compound & system & theory & remark & result \\
\hline
otherwise H-covered Si(001)-2×1 & reaction PH3(g) → PH2* + H* (dissociative adsorption) at the two atoms of one dimer (bare Ge and bare Ge), 2.36 nm² cell & r²SCAN+rVV10 & - & zero-point correction to the activation barrier (from the adsorbed state) -0.10 eV; zero-point correction to the transition-state energy (relative to the separated reactants) -0.01 eV; zero-point correction to the adsorption energy before reaction 0.09 eV; zero-point correction to the reaction energy (from the separated reactants to the product) 0.04 eV \\
Si(111) with a full layer of H, one on each top Si atom & etch step (*Si)3SiF + F(g) → (*Si)2SiF2 + *Si• (F• breaking the Si-Si back bond), simulation cell with a 1.15 nm² cross-section parallel to the surface & r²SCAN+rVV10 & its electronic state is in doubt; the etchant has already bound at the start; the saddle may be that of another motion & zero-point correction to the activation barrier (from the start of the path) -0.03 eV; zero-point correction to the transition-state energy (relative to the separated reactants) 0.03 eV \\
SiO2(101) surface in the α-cristobalite phase with a silanol number of 4.9 OH/nm² (single silanols) & etch step (*O)3SiCl + HF(g) → (*O)2SiClF + *OH (HF breaking the Si-O back bond), computational cell spanning 1.63 nm² in the surface plane & r²SCAN+rVV10 & - & zero-point correction to the activation barrier (from the adsorbed state) -0.07 eV; zero-point correction to the transition-state energy (relative to the separated reactants) 0.01 eV; zero-point correction to the adsorption energy before reaction 0.08 eV; zero-point correction to the reaction energy (from the separated reactants to the product) 0.10 eV \\
hydroxylated monoclinic HfO2(001), with 7.6 bridging OH per nm² & reaction O-H* + WF6 → O-WF5* + HF (first ligand exchange), 1.06 nm² cell & r²SCAN+rVV10 & other bonds change too; the saddle may be that of another motion & zero-point correction to the activation barrier (from an intermediate) -0.05 eV; zero-point correction to the transition-state energy (relative to the separated reactants) 0.08 eV \\
β-Si3N4(0001) with 6.0 NH2 and 6.0 NH per nm² & etch step (*N)2(*NH)Si(NH2) + H2O(g) → (*N)2(*NH)Si(OH) + NH3(g) (H2O replacing NH2), 1.50 nm² cell & r²SCAN+rVV10 & - & zero-point correction to the activation barrier (from the adsorbed state) 0.02 eV; zero-point correction to the transition-state energy (relative to the separated reactants) 0.11 eV; zero-point correction to the adsorption energy before reaction 0.09 eV; zero-point correction to the reaction energy (from the separated reactants to the separated products) 0.03 eV \\
unpassivated Ru(0001) surface & reaction Co(C5H5)(CO)* → Co(C5H5)* + CO* (further dissociation; following CoCp(CO)2 → Co(C5H5)(CO)* + CO*; the grafted Co is bonded to three Ru of the surface), cell cross-section 1.01 nm² parallel to the surface & r²SCAN+rVV10 & a structure isn't fully relaxed & zero-point correction to the activation barrier 0.00 eV \\
Ge(111) with a full layer of Cl, one on each top Ge atom & etch step (*Ge)3GeCl + H(g) → (*Ge)2GeHCl + *Ge• (H• breaking the Ge-Ge back bond), simulation cell with a 1.25 nm² cross-section parallel to the surface & r²SCAN+rVV10 & the saddle may be that of another motion & zero-point correction to the activation barrier (from the adsorbed state) 0.02 eV; zero-point correction to the transition-state energy (relative to the separated reactants) 0.05 eV \\
hydroxylated wurtzite ZnO(0001), with 5.6 bridging OH per nm² & reaction O-GaMe2* + H2O → O-GaMe(OH)* + CH4 (co-reactant's ligand exchange; following O-H* + GaMe3 → O-GaMe2* + CH4; the grafted Ga is bonded to one O and one OH of the surface), 1.08 nm² cell & r²SCAN+rVV10 & the polar slab has an unscreened field & zero-point correction to the activation barrier (from the adsorbed state) -0.08 eV; zero-point correction to the transition-state energy (relative to the separated reactants) 0.05 eV; zero-point correction to the adsorption energy before reaction 0.13 eV; zero-point correction to the reaction energy (from the separated reactants to the separated products) 0.10 eV \\